DFT results

NH2/NH-terminated β-Si3N4(0001) (6.0 NH2 nm⁻², 6.0 NH nm⁻²), band of the rock of NH2 bonded to Hf and Si (mixed with the twist of NH2 bonded to Hf and Si; one mode per cell) at the reacting site before the step N-HfCl3* + NH3 → N-HfCl2(NH2)* + HCl (earlier: HfCl4 binds at N-H and loses Cl as HCl), 1.5 nm² cell; DFT (PBEsol) (remark: not checked against measurements; less sure, as it couples to atoms that were held; rough, from few k-points); total in-plane IR intensity per cell (both components added): 150 km/mol
the reaction CH2NH2* → CH2NH* + H* on Sc/Si-terminated ScSi(010) (axes c < a < b); RPBE//rev-vdW-DF2 (remark: not checked against measurements); reaction energy with each species adsorbed separately: 0.02 eV
gas-phase reaction SH → S + H; r2SCAN-D4//PBE0-D3(BJ) (remark: not checked against measurements); DH_298 (bond dissociation enthalpy): 359.3 kJ mol⁻¹
Cl-passivated Si(001)-(2×1), reaction Si2H6(g) + Cl* → SiH3* + SiH3Cl(g) (exchange with a surface group; the two bonds swap partners) at a surface Si atom, 2.36 nm² cell; ωB97M-V//r2SCAN+rVV10 with a CCSD(T) cluster correction (remark: not checked against measurements); adsorption energy before reaction (negative if bound): -0.25 eV; energy of reaction between isolated reactants and isolated products: -0.41 eV; energy of reaction from isolated reactants to adsorbed products, before any product desorbs: -0.41 eV
low-density amorphous InGaZnO4 (5.53 g/cm³), O atom (bonded to 2 Ga and 1 Zn; 2.81 Å from the defect) at an O vacancy holding one H (charge +1; as H on metal; the missing O was bonded to 1 In and 2 Ga; nearest metals Ga at 1.7 Å, In at 2.2 Å, Ga at 2.5 Å, Zn at 3.0 Å and Ga at 3.5 Å); r2SCAN meta-GGA (remark: not checked against measurements; a learned potential made the glass; without the cell's charged background, about 0.2 eV higher per unit of positive charge; with the core hole its sign may differ); initial-state chemical shift of the O 1s binding energy from its mean in the defect-free film: 0.28 eV; O 1s BE shift (initial state only, same atom, defective minus pristine): -0.02 eV
gaseous Rh(acac)(cod)⁻, doublet, anion of: (acetylacetonato)(1,5-cyclooctadiene)rhodium; ωB97X-D3(BJ) (remark: the ion is at best metastable); Rh(center)–O(ligand) distance: 2.221 Å; shortest centre–ligand Rh–C bond distance: 2.051 Å; center-to-ligand d_max(Rh–C): 2.137 Å; angle between two Rh–O bonds: 86 deg; O-Rh-cod angle: 137 degrees
Si2H6* → 2 SiH3* on F-precovered Mo(110) (10.7 F/nm²), 1.12 nm² cell; rev-vdW-DF2 (remark: this method missed its lab check on clean surfaces' barriers; the layer rearranges into a higher form than its reference, and a lower one may exist; an adsorbed state may be short-lived; it may split as it lands; the layer has a lower arrangement that the search missed; only an estimate, as no saddle converged; further bonds break past the saddle); activation energy from the adsorbed reactant: 0.24 eV
pristine W(110), reaction MoO2Cl2 → MoO2Cl* + Cl* at a full inhibitor layer of butylphosphonic acid (bound by BuPO3H2 → PC4H10O3* + ½ H2; 5.4 per nm²), 1.48 nm² cell, gas at 10 Pa; transition-state theory on rev-vdW-DF2//r2SCAN+rVV10 (remark: not checked against measurements; a product has no bond to the surface, and might desorb; an inhibitor lifts off the surface, over an unknown barrier; from a constrained structure, not a true saddle; includes a rearrangement of the surface; the adsorbed precursor is ionized, so this holds only at about one per cell; the inhibitors move aside, over an unknown barrier; the product can fall back, so it assumes a further step that takes 1 s; the top may be a constrained point on the way into the layer; with estimated vibrations); log10(r_net / s⁻¹) per site at 250 °C, competing reactions neglected: -9.6; log10(r_net / s⁻¹) per site at 400 °C, competing reactions neglected: -10.6; log10(r_net / s⁻¹) per site at 550 °C, competing reactions neglected: -11.2
polar orthorhombic (Pca21) ZrO2 with Y on 12.5% of the cation sites and compensating vacancies on 3.12% of the O sites, with the dopants clustered on neighbouring sites, stress-free, Zr28Y4O62 cell, uniform polarization reversal with oxygen crossing the cation planes, through Pbcm; DFT (PBEsol) (remark: the same calculation in r2SCAN+rVV10 missed its lab check; the polar phase is strongly distorted; real films switch at far lower fields); intrinsic coercive field for forward switching, from the steepest slope of the energy path: 18.0 MV/cm; Ec,int from the path's maximum slope, backward direction: 29.0 MV/cm
(411) twin boundary in rutile TiO2; HSE06 hybrid DFT (remark: not checked against measurements; may depend on the cell's size; a lower structure may exist; the boundary is a wide layer); specific grain boundary energy: 1.047 J/m2
GaN, vacancy–scandium complex (Va_Ga–Sc_Ga), net spin 2 μB at charge +1 and 3 μB at charge 0; DD-r2SCAN (remark: may be a broken-symmetry spin state; the spin is unsure; the pair isn't bound at some charges); (+1/0) donor level above the valence band: 0.87 eV; donor ionization energy (+1/0): 2.82 eV
dehydrated amorphous SiO2 surface exposing strained silicon atoms and bearing 1.4 free OH groups per square nanometer, surface Si atom (bonded to 4 O, and to N of the adsorbate; 1.5 Å below the adsorbate-free surface's top heavy atom) beside intact adsorbed imidazole, coverage 0.69 per nm²; r2SCAN+rVV10 (remark: one small patch, and a learned potential made the glass; the surface is metastable, as it has a lower form); shortest Si–O bond: 1.69 Å; maximum bond distance r_max(Si–O): 1.74 Å; r(Si_surf–N_ads): 1.87 Å
bare, unpassivated NiSi(010) (space group No. 62, Pnma setting, b shortest), surface Ni atom (bonded to 4 Si, and to Cl of the adsorbate; 0.3 Å above the adsorbate-free surface's top heavy atom) beside intact adsorbed HfCl4, coverage 0.89 per nm²; RPBE ΔSCF on r2SCAN+rVV10 geometries (remark: its lab check passed, but had no case like this; the thin slab distorts; the surface is metastable, as it has a lower form); Ni 2p3/2 CLS relative to the substrate component: -0.82 eV
rutile TiO2 with 2 Ti replaced by Al and 2 by Sb in a supercell of 8 formula units, lowest arrangement found, stress-free, space group Cmmm, the ideal rutile cell's axes a ≤ b; r2SCAN+rVV10 (remark: this method missed its lab check; undoped rutile TiO2 comes out much too soft); soft phonon frequency for polarization along a: 208 1/cm; ω_soft (E ∥ b): 208 1/cm; frequency of the soft mode polarized along c: 137 1/cm; relative weight of the soft mode in the phonon part of the permittivity (E ∥ a): 0.15; fraction of the b-axis ionic permittivity due to the soft mode: 0.15; soft-mode fraction of the ionic dielectric constant along c: 0.70
amorphous Ga-Zn oxide (Ga:Zn = 5:1), 12 O atoms (those within 4 Å of the defect) at an O vacancy holding one H (charge +1; as H on metal; the missing O was bonded to 2 Ga and 2 Zn; nearest metals Ga at 1.9 Å, Zn at 2.0 Å, Zn at 2.3 Å, Ga at 2.4 Å and Ga at 3.2 Å); r2SCAN meta-GGA (remark: not checked against measurements; a learned potential made the glass; without the cell's charged background, about 0.2 eV higher per unit of positive charge); initial-state contribution to the mean oxygen 1s binding-energy shift from the same atoms in the absence of the defect: 0.21 eV
amorphous In-Ga-Zn-O (In:Ga:Zn = 4:2:3), Ga atom (bonded to 4 O; 3.96 Å from the defect) at interstitial H (charge -1; as a hydroxyl; nearest metals Zn at 2.3 Å, Zn at 2.3 Å, Zn at 2.5 Å, In at 2.7 Å and In at 3.1 Å); LAK on r2SCAN geometries (remark: such values missed their lab check; a learned potential made the glass; it may ionize in a larger cell; metals trap two of the electrons, and in HSE06 such forms are almost never as stable as charge +1); gallium-71 quadrupolar coupling C_Q: 21.0 MHz
MoO2(NH3)Cl2* → MoO2Cl2* + NH3* on the Mo/N-terminated β-Mo2N(001) surface; harmonic transition-state theory on RPBE//rev-vdW-DF2; log10 kf(200 °C) in s⁻¹: 6.8; log10 kf(300 °C) in s⁻¹: 8.1; log10 kf(400 °C) in s⁻¹: 9.0
wurtzite-type AlN with calcium substituted on 8.33% and hafnium on 8.33% of the cation sites, (0001) film at -1% biaxial strain, one quasi-random Al40Ca4Hf4N48 cell; r2SCAN+rVV10; Bader charge of Al (average): 2.49 e; Bader charge of Ca (average): 1.43 e; Bader charge of Hf (average): 2.33 e; Bader charge of N (average): -2.39 e
Al2O3, O primary knock-on atom (PKA), corundum structure, bonded to 4 Al, 190-atom cell at 0 K, kicked about 3° off [-1010], 48° from pointing at a bonded neighbour, on a line that passes 0.1 Å from the O atom 2.5 Å ahead; r2SCAN molecular dynamics (remark: not checked against measurements); stored defect energy after relaxation (22.6 eV PKA): 11.20 eV; stored defect energy after relaxation (24.8 eV PKA): 11.44 eV
cubic Y2O3 (Ia-3), vacancy–fluorine complex (Va_Y–F_O), charge -2, on the Y site with 6 O at 2.28 Å, atom: F with 3 Y at 2.26 to 2.40 Å and 2 O at 2.79 to 2.81 Å, part of the defect; r2SCAN meta-GGA; net Bader charge on F in the ground state: -0.84 e
the gas-phase oxidative addition Ru(tmm)(CO)2 + CH4 → RuH(CH3)(tmm)(CO)2, tmm: trimethylenemethane; CCSD(T)//ωB97X-D3(BJ) (remark: the same calculation in ωB97M-V missed its lab check on transition metals' reaction enthalpies; a species has a lower, rearranged form); enthalpy of reaction at 298 K: 189.7 kJ mol⁻¹
reaction IrCp(CO)2(g) + 5/4 NH3(g) → Ir(s) + 3/4 CpH(g) + 5/4 HCN(g) + 2 CO(g) + 3/2 H2(g); r2SCAN+rVV10//rev-vdW-DF2 (remark: this method missed its lab check, putting depositions too far uphill); ΔE_rxn (electronic): 4.07 eV; free energy change of the reaction at 200 °C, 1 bar of each gas: 1.39 eV; free energy change of the reaction at 300 °C, 1 bar of each gas: 0.94 eV; free energy change of the reaction at 400 °C, 1 bar of each gas: 0.48 eV
interstitial H in amorphous In-Zn oxide (In:Zn = 1:2), 156-atom sample no. 2, Fermi level at the conduction band minimum, against ½H2; HSE06 hybrid DFT (remark: a learned potential made the glass; not checked against measurements); defect formation energy at the lowest-energy site (q = -1, only the hydride counted for q = -1): 0.90 eV; energy of formation at the most favourable site as a hydroxyl group with two neighbouring trapped electrons (charge -1): 0.15 eV
H2O on an otherwise clean Ag(111) surface, coverage 0.87 per nm², intact; r2SCAN+rVV10; net atoms-in-molecules (Bader) charge on the adsorbate: 0.00 e; change in work function on adsorption (ΔΦ): -0.28 eV
cubic BN (F-43m), titanium replacing boron, charge +1, no free-carrier scattering, 1e20 defects/cm³; PBEsol (partly with r2SCAN force constants) + T-matrix and Boltzmann transport (remark: the same calculation in r2SCAN missed its lab check on dopants that give free carriers; from a small supercell, whose images affect the defect strongly); mean inverse phonon lifetime at 3 THz from the defect mass difference alone: 0.24 ns⁻¹; mean inverse phonon lifetime at 4 THz from the defect mass difference alone: 0.87 ns⁻¹; mean inverse phonon lifetime at 6 THz from the defect mass difference alone: 7.2 ns⁻¹; mean inverse phonon lifetime at 8 THz from the defect mass difference alone: 56 ns⁻¹; mean inverse phonon lifetime at 12 THz from the defect mass difference alone: 180 ns⁻¹; mean inverse phonon lifetime at 16 THz from the defect mass difference alone: 74 ns⁻¹
gas-phase DEA reaction MoF5(NCO) + e⁻ → MoF4(NCO)⁻ + F; B2GP-PLYP-D3(BJ)//ωB97X-D3(BJ) (remark: not checked against measurements); 0 K thermochemical threshold energy: 0.15 eV
gaseous Mo(MeCp), name: (methylcyclopentadienyl)molybdenum; ωB97M-V//ωB97X-D3(BJ); Mo(5s) character of the attached electron's orbital at the anion's equilibrium geometry: 73 %; Mo(4d) character of the attached electron's orbital at the anion's equilibrium geometry: 13 %; excess-electron orbital weight outside the occupied free-atom shells (relaxed anion): 9 %; RMS radius of the excess-electron orbital in the relaxed anion: 2.4 Å
Al(CH3)ClF* → Al(CH3)Cl* + F* on the Al-terminated Al3Ta(110) surface; optB88-vdW//rev-vdW-DF2 (remark: the same calculation in rev-vdW-DF2 missed its lab check; the top lies below the separated reactants or products); activation energy from the adsorbed reactant: 0.61 eV; transition-state energy referenced to the vapour-phase reactant: -1.44 eV
reactant complex of the gas-phase reaction Zr(N(CH3)2)4 + SiH3OH → Zr(N(CH3)2)3(OSiH3) + HN(CH3)2, singlet; second reactant: a molecular model of a lone silanol, in its smallest model; surface modeled: silica; ωB97X-D3(BJ); ΔS with respect to the free reactants at 298 K and 1 bar: -207.6 J/(mol K); d(N–Si) of the additional bond between the reactants: 1.98 Å; Mayer bond index of the additional N–Si bond joining the two reactants: 0.60; total Hirshfeld charge of the reactant 1 fragment: 0.13 e
gaseous PbF2⁺, doublet, cation of: lead difluoride; ωB97X-D3(BJ); ω_1 (harmonic, 3 modes in ascending order): 87 1/cm; ω_2 (harmonic, 3 modes in ascending order): 494 1/cm; ω_3 (harmonic, 3 modes in ascending order): 514 1/cm
decomposition of adsorbed SiCl3OC(CH3)(CHC(CH3)(O)) to adsorbed SiCl2OC(CH3)(CHC(CH3)(O)) and an adsorbed chlorine atom on the silicon-terminated (011) surface of IrSi (indexed with b < a < c); r2SCAN+rVV10//rev-vdW-DF2 (remark: the same calculation in rev-vdW-DF2 missed its lab check; a lower, chelated state may have been missed); activation energy from the adsorbed reactant: 0.85 eV
cubic TiN (Fm-3m), square-microfaceted, densely packed step (type A) on the (111) surface, terminated by N atoms,, unreconstructed, one layer high, from the vicinal (223) surface with terraces 12.0 Å wide, lowest-energy edge termination in PBEsol at midway chemical potentials, whose least coordinated atom is N with 3 neighbours, with 0.33 fewer N atoms per period than the crystal and its terraces would have; LDA on rescaled PBEsol geometries (remark: such dipoles came out smaller than the few measured ones); dipole moment per step-edge period μ_step (positive for a work function decrease): 0.980 D